Calculated properties

indium antimonide(110) surface, 4.6 Å film by WC -> ionization energy 4.69 eV; vs expt.: ionisation energy 4.77 eV (single crystal, (110) face, photoelectric threshold)